Computed values

DFT-LDA gives MgCu3O4 (space group P4mm, No. 99) a volume of 11 Å³ per atom.

PET-OMat-S (machine-learned potential) predicts that TaNbO5 (space group Pmm2, No. 25) has a volume of 14 Å³ per atom.